Computed values

According to r2SCAN+U shifted to the HSE06 gap, monoclinic Ni2Ge3O8 [C2/m] has an onset of direct absorption at 1 per μm of 4.58 eV, a calculated onset above band gap of 0.40 eV, an onset of direct absorption at 10 per μm of 5.41 eV, a direct absorption at 589 nm of 0.00 per μm and an efficiency of an ideal solar cell 0.5 μm thick by direct absorption of 0.0 %.

According to r2SCAN+rVV10, monoclinic AgPuCl4 [C2/m] has an electron mass (along a) of 42 m_e and an electron mass (along b) of 49 m_e.